Calculated properties

Task: estimate the r2SCAN result for an In atom (bonded to 5 O; 3.31 Å from the defect) at an O vacancy (charge 0; the missing O was bonded to 3 Ga; nearest metals Ga at 1.6 Å, Ga at 2.0 Å, Ga at 2.1 Å, In at 3.3 Å and Ga at 3.4 Å) in a-In-Ga-O (cation ratio In:Ga = 1:2) (remark: not checked against measurements; a learned potential made the glass; includes a lasting rearrangement of the glass; with the core hole its sign may differ).
Answer: ΔE_B(In 1s, initial state) with respect to the pristine-film In average 0.38 eV and initial-state In 1s core-level binding energy shift relative to the same atom in the defect-free structure 0.14 eV